r2SCAN run on rhombohedral LaAlO3 (R-3c), Pd on La's site finished: QTAIM charge of the Pd atom with the defect in the +1 charge state = 1.35 e, QTAIM charge of the Pd atom with the defect in the 0 charge state = 1.16 e, QTAIM charge of the Pd atom with the defect in the -1 charge state = 0.96 e, QTAIM charge of the Pd atom with the defect in the -2 charge state = 0.61 e, QTAIM charge of the Pd atom with the defect in the -3 charge state = 0.11 e